Simulation summary

compound	symmetry	system	measured	theory	remark	result
YGe2NbO8	I-4	-	-	mBJ	-	computed band gap 3.66 eV
Pb2MgSnTe4	R3m	-	-	HSE06	doubtful: it includes the strain energy of another functional's geometry	energy of formation -0.52 eV/atom
SnCd4S2Te3	R3m	-	-	MACE-MPA-0 (machine-learned potential)	without LO-TO splitting	top optical phonon 217 cm-1
PNO2F6	Cmmm	at a pressure of 1 GPa	-	PBEsol+D3	doubtful: it relaxed to a cell whose proportions differ from the given one's by over 8%	computed band gap 2.62 eV
BeCu2SnTe4	I-4	-	-	HSE06	-	energy of formation -0.32 eV/atom
TaPt	P4/mmm	-	TaPt (phase not stated): band gap 0 eV (a metal, no gap)	LDA	-	computed band gap 0.00 eV
Sn2Bi2Te4S	Cm	-	-	PBEsol	-	volume 32.3 Å³/atom
HgAuBi2As2	Pm	-	-	optB86b-vdW	-	volume 25.2 Å³/atom
MgCuInSn	P3m1	-	-	HSE06	-	density of states within about 0.2 eV of the Fermi level 0.220 states/eV per atom
TiSnSe2Te2	C2/m	-	-	optB88-vdW	-	density of states within about 0.2 eV of the Fermi level 0.475 states/eV per atom
TlCl2Br	Cm	-	-	vdW-DF-cx	-	energy of formation -0.87 eV/atom
K2ZrTeO6	Fm-3m	-	-	r2SCAN	-	mean electron mass 0.41 m_e
CeFeGe3	I4mm	+2% axial strain along [001] at fixed cross-section	-	r2SCAN	-	energy relative to the unstrained cell 3.886 meV/atom; uniaxial stress, positive in tension 3.452 GPa
InGa4AlP6	P3m1	-	-	PBEsol	-	volume 21.0 Å³/atom
Ta2NbWC3	R3m	-	-	OFR2	-	density of states within about 0.2 eV of the Fermi level 0.356 states/eV per atom
Ba4SeTe3	Cmmm	-1.6% biaxial strain in the (001) plane	-	LDA (VWN)	-	computed band gap 1.49 eV